Calculated properties

Task: estimate the rVV10 result for ZrPtS$_{3}$Te (space group P3m1, trigonal) (+1% biaxial strain in the (0001) plane, other dimensions held) (remark: without LO-TO splitting).
Answer: highest zone-center phonon 295 cm⁻¹

Q: What does HSE06+BSE give for HfPtSi (space group F$\bar{4}$3m, cubic)?
A: The refractive index at 589 nm with excitons is 4.515.

Task: estimate the r2SCAN meta-GGA result for HfZrCTe (space group P6$_{3}$mc, hexagonal).
Answer: resistivity from phonons at 300 K (in the basal plane) 15.21 μΩ cm, resistivity from phonons at 300 K (along c) 21.95 μΩ cm, electron-phonon coupling constant λ 0.176 and electrons' mean free path at 300 K 17.62 nm

Task: estimate the DFT (PBEsol) result for Hg$_{2}$Zn$_{2}$TeS$_{3}$ (space group Cm, monoclinic).
Answer: volume 24.1 Å³ per atom

Q: What does r2SCAN meta-GGA give for Cu2CdSnSeSTe2 (space group Cm)?
A: The density is 5.698 g/cm³, the mean distance to the nearest neighbour is 2.454 Å, the lattice constant a is 8.452 Å, the lattice constant b is 8.492 Å, the lattice constant c is 7.227 Å and the β of the conventional cell is 125.5 °.

Q: What does HSE06 hybrid DFT give for LaScCu2 (space group P4/mmm)?
A: The lowest optical phonon at the zone centre (negative if imaginary) is 74.26 cm⁻¹.

Q: What does r2SCAN meta-GGA give for antifluorite Li$_{2}$Te (-1.5% biaxial strain in the (001) plane, other dimensions held)?
A: The mean distance to the nearest neighbour is 2.792 Å, the shortest distance from Li to its first shell of neighbours is 2.792 Å and the longest distance from Li to its first shell of neighbours is 2.792 Å.

Q: What does mBEEF give for CrBiO4 (space group C2/c)?
A: The density of states within about 0.4 eV of the Fermi level is 0.280 states/eV per atom, the spin polarisation near the Fermi level is 99.99 % and the largest spin moment on one atom is 1.056 μB.

Task: estimate the DFT (PBEsol) result for LiInO2 (space group R-3m).
Answer: bulk modulus 102 GPa

Q: What does HSE06 hybrid DFT give for AlPOSe$_{3}$ (space group P1, triclinic) (remark: doubtful: it includes the strain energy of another functional's geometry)?
A: The formation energy is -0.96 eV per atom.

Q: What does PBEsol+D3(BJ) give for InGa$_{3}$As$_{4}$ (space group Pm, monoclinic) (remark: doubtful: it includes the strain energy of another functional's geometry)?
A: The formation energy is -0.20 eV per atom.

Q: What does r2SCAN meta-GGA give for BaSr$_{3}$Mg$_{2}$Sb$_{3}$As (space group Cm, monoclinic)?
A: The formation energy is -1.15 eV per atom.